DFT results

Compound & Space group & Case & Method & Remark & Result \\
\hline
amorphous In-Ga-Zn oxide (In:Ga:Zn = 4:2:3) & - & O atom (bonded to 3 In and 1 Zn; 2.62 Å from the defect) at interstitial H (charge -1; as H on metal; nearest metals In at 1.8 Å, In at 2.1 Å, Zn at 2.5 Å, Ga at 2.5 Å and Zn at 3.2 Å) & LAK on r2SCAN geometries & such values missed their lab check; a learned potential made the glass; usually not the lowest form at this charge & ¹⁷O QCC (C_Q) 3.56 MHz \\
Ga dangling bond (backed by three N) with Ge in place of the Ga near the interface of Al2SiO5 on GaN(0001) & - & at a depth of 0.8 Å in GaN, measured from interface 1 between its Ga face (0001) and Al$_2$SiO$_5$ & HISS & one site in one model; a hybrid's energy for a metal is a doubtful reference; not checked against measurements & passivation reaction energy (negative if exothermic) exchanging atoms with Ge and α-Ga (Fermi level at mid-gap of GaN) 1.5 eV \\
SiH$_2$I–MoSi$_2$(110) adsorption system (tetragonal substrate, molybdenum/silicon surface termination) & - & - & RPBE//rev-vdW-DF2 & the same calculation in rev-vdW-DF2 missed its lab check; some starts fell apart, so it may be short-lived & formation energy referenced to gas-phase SiH$_4$, HI and H$_2$ -1.53 eV \\
A-La$_2$O$_3$ & - & diffusion of interstitial Hf, path: the lowest for long-range travel within one plane, charge +4 & PBEsol & not checked against measurements & migration barrier E$_m$ 1.50 eV; volume of migration, defined as +∂E$_m$/∂p 6.6 Å3; ∂E$_m$/∂ε$_{biax}$ in the (001) plane, tensile strain positive -11 meV/%; lowest (signed) strain coefficient of the migration energy among orientations, under uniaxial tension along [100] -61 meV/%; max. dE_m/dε over orientations (uniaxial stress ∥ [100], tensile ε > 0) 48 meV/% \\
initially bare W(110), then modified (added H: 4.7 per nm²) & - & recoil ejection of H from the surface, kick along the outward normal to the H atom, which has 3 H-W bonds to the surface and is outermost, 0.85 nm² cell at 0 K & r2SCAN molecular dynamics & not checked against measurements & estimated outward kinetic energy of the ejected H atom after a recoil of 3.329 eV 0.08 eV; estimated outward kinetic energy of the ejected H atom after a recoil of 4.739 eV 1.53 eV \\
H$_2$S on clean Cu$_2$O(111) & - & molecularly adsorbed at 0.81 per nm² & ωB97M-V//r2SCAN+rVV10 & not checked against measurements; distant slab atoms move, so it may depend on the cell's size; the surface is metastable, as it has a lower form & adsorbate binding energy E$_b$ (more negative = stronger binding) -1.30 eV \\
α-quartz SiO$_2$ & - & Ga-for-Si substitution, μ$_{tot}$(q = 0) = 1 μB, μ$_{tot}$(q = -1) = 0 μB & HISS & this method missed its lab check & (0/−1) level relative to the valence band maximum 2.03 eV; (0/−1) level's depth below the conduction band minimum 6.95 eV \\
interstitial O$_2$ molecule in amorphous In-Ga-Zn oxide (In:Ga:Zn = 3:1:1) & - & next to a cavity, relaxed structure at charge 0: triplet O$_2$ bound to In through one O at 2.59 Å, second O not metal-bound, E$_F$ at CBM, vs. O$_2$(g) & HSE06 (relaxed in HSE06) & a learned potential made the glass; not checked against measurements, and a related check on crystals missed; without dispersion; one site in one model; includes a lasting rearrangement of the glass & E$_f$ (q = -1) 0.65 eV; E$_f$ (q = -2) 0.46 eV \\
hexagonal Ru & P6$_3$/mmc & constant hydrostatic P = 4 GPa, tension ∥ [2$\bar{1}$$\bar{1}$0], other σ$_{ij}$ relaxed, σ and ε referenced to the state under P alone & r2SCAN & - & transverse strain ε_[0001] under an applied tensile strain of 13.8% -3.3 %; transverse strain ε_[0001] under an applied tensile strain of 15% -3.8 % \\
clean (111) facet of Cu & - & H2O adsorbed on a full inhibitor layer of aniline (bound by aniline → C6H6N* + ½ H2; 5.4 per nm²), slab cell with a surface area of 1.48 nm² & rev-vdW-DF2//r2SCAN+rVV10 & r2SCAN+rVV10 missed its lab check on layers' densities and losses; the reference surface relaxed to a lower form & energy of molecular adsorption, with negative values meaning bound 0.00 eV \\
low-density a-InGaZnO$_4$ (ρ = 5.53 g/cm³) & - & In atom (neighbours O at 2.03, 2.11, 2.21, 2.24 and 2.27 Å; nearest metal Ga at 2.91 Å; 4.86 Å from the defect) at an O vacancy (charge +1; the missing O was bonded to 1 In, 1 Ga and 1 Zn; nearest metals In at 2.3 Å, Zn at 2.3 Å, Ga at 2.6 Å, Zn at 3.2 Å and Zn at 3.4 Å) & HSE06 on r2SCAN geometries & a learned potential made the glass; it may ionize in a larger cell & s-projected atomic spin population (PAW sphere) 0.003 electrons; p component of the local spin magnetization in the PAW sphere 0.001 electrons; d spin density integrated over the atom's PAW sphere 0.000 electrons \\
metathesis reaction BCl$_3$ + SiH$_2$I$_2$ → BCl$_2$I + SiH$_2$ClI in the gas phase & - & - & transition-state theory with Eckart tunneling on r2SCAN-D4//ωB97X-D3(BJ) & not checked against measurements & log10(k$_∞$/cm³ molecule⁻¹ s⁻¹) at 100 °C -31.9; log10(k$_∞$/cm³ molecule⁻¹ s⁻¹) at 200 °C -28.3; log10(k$_∞$/cm³ molecule⁻¹ s⁻¹) at 300 °C -25.9; log10(k$_∞$/cm³ molecule⁻¹ s⁻¹) at 400 °C -24.2 \\
gas-phase abstraction pathway from NbCl$_5$ + CH$_3$ to NbCl$_4$ + CH$_3$Cl & - & - & ωB97X-D3(BJ) & - & Nb–Cl interatomic distance for the bond that reacts in the first reactant 2.30 angstrom; MBO of the reacting Nb–Cl bond in reactant 1 1.13; Hirshfeld partial charge on the Nb atom of the first reactant 0.74 e \\
Si(111):H (1 H per top Si) & - & etch step (*Si)3Si(OH) + H2O(g) + H2O(g) → (*Si)2Si(OH)2 + *SiH + H2O(g) (H2O breaking the Si-Si back bond, with a second H2O as the proton's relay), 1.15 nm² slab model & r2SCAN+rVV10 & - & dipole change Δμ per cell along the outward surface normal (TS minus starting surface) 0.20 e Å; shift in the out-of-plane dipole per cell relative to the pre-step surface (positive toward vacuum, after reaction and loss of any volatile product) 0.00 e Å \\
free-standing HfO$_2$ slab (parent phase: polar orthorhombic Pca21, orientation: (001), cation layers: 2) & - & bulk P ∥ c, 1×2 cell, 1 × (O²⁻ addition at the +P face, O²⁻ removal at the −P face) per 52 Å² cell, ±P as cut & r2SCAN+rVV10 & not checked against measurements; the film left that phase as it relaxed, and what it became depends on the search & excess stress per surface in the direction of the 5.01 Å cell edge (positive values tensile) -0.65 N/m; surface excess stress per side of the slab, at right angles to the 5.01 Å cell axis (negative if compressive) 0.81 N/m; magnitude of the excess shear stress per face along the 5.01 Å cell edge 2.15 N/m \\
amorphous mixed oxide of indium, gallium and zinc in the atomic proportions 5:1:3 & - & O atom (neighbours Ga at 1.85 Å (which has 5 O), In at 2.12 Å (5 O), In at 2.12 Å (4 O); 3.27 Å from the defect) at an O vacancy (charge +1; the missing O was bonded to 3 In and 1 Zn; nearest metals In at 1.9 Å, In at 2.1 Å, In at 2.7 Å, Zn at 2.7 Å and In at 3.6 Å) & LAK on r2SCAN geometries & not checked against measurements; a learned potential made the glass; it may ionize in a larger cell; this form is never the stable one in HSE06 & ¹⁷O a$_{iso}$ -39.2 MHz; principal value of A(¹⁷O) with the smallest magnitude -29.2 MHz; oxygen-17 principal hyperfine parameter A of intermediate magnitude -29.4 MHz; oxygen-17 principal hyperfine parameter A of largest magnitude -58.8 MHz \\